DFT results

| Compound | Symmetry | Method | Result |
|---|---|---|---|
| K5NpO5 | C2 | DFT (r2SCAN) | heat of formation -2.12 eV per atom |
| MgMnO2 | R-3m | hybrid DFT (HSE06) | largest unsigned sphere-projected magnetic moment among manganese sites 4.25 Bohr magnetons |
| Li4P2O7 (lithium pyrophosphate) | P-1 | DFT (r2SCAN) | electron occupation of the 3p subshell per phosphorus atom 1.1; P 3p-band center vs. VBM (occupied states) -4.69 eV; electron occupation of the 2p subshell per oxygen atom 5.1; O 2p-band center vs. VBM (occupied states) -2.36 eV |
| CrSnIrO6 | P42nm | r2SCAN+U | bulk-to-shear modulus ratio 2.14; longitudinal wave velocity 6.92 km s⁻¹; transverse sound velocity 3.71 km s⁻¹; average speed of sound 4.14 km s⁻¹; characteristic Debye temperature Θ 556 K; κL,min 1.6 W/m·K |
| ScPt2In | Cmcm | DFT (r2SCAN) | CIELAB lightness L* 75; CIE a* 3; CIE b* 6; C*ab 6 |
| Co4PdAl5 | P4/mmm | DFT (r2SCAN) | nearest-neighbour Co–Al distance 2.44 angstrom; nearest-neighbour Pd–Al distance 2.63 angstrom |
| Sc5ZnIn4 | P4/mmm | DFT (r2SCAN) | Fermi-level DOS projected onto Sc 3d orbitals (per eV per Sc atom) 0.77; Fermi-level DOS projected onto Zn 3d orbitals (per eV per Zn atom) 0.011; Fermi-level DOS projected onto In 5s orbitals (per eV per In atom) 0.021; Fermi-level DOS projected onto In 5p orbitals (per eV per In atom) 0.15 |
| ordered Hf0.5Zr2Ti0.5Si2 | P4/m | DFT (r2SCAN) | principal EFG component Vzz at the Si site 2.08 ×10²¹ V/m²; (Vxx − Vyy)/Vzz at the Si site 0.01 |
| Cs2PoSe | Pnma | r2SCAN+rVV10 | average Bader volume of Cs 40.1 Å3; average Bader volume of Po 53.2 Å3; average Bader volume of Se 38.4 Å3 |
| RbLa(CO3)2 | C2/c | r2SCAN + SOC | spin-orbit-induced spin splitting in the valence band 0.00 meV; valence-band spin-splitting strength αv 0.00 eV Å; energy separation of the spin-split conduction bands 0.00 meV; SOC-induced spin-splitting parameter α (conduction band) 0.00 eV Å |
| C10H22Cl4Se2Sn | C2/c | r2SCAN+rVV10 | principal EFG component Vzz at the Sn site -1.49 ×10²¹ V/m²; (Vxx − Vyy)/Vzz at the Sn site 0.97; principal EFG component Vzz at the Se site -29.4 ×10²¹ V/m²; (Vxx − Vyy)/Vzz at the Se site 0.84 |
| Li2MnGeBr6 | R3 | hybrid DFT (HSE06) | theoretical band gap Eg 3.81 eV |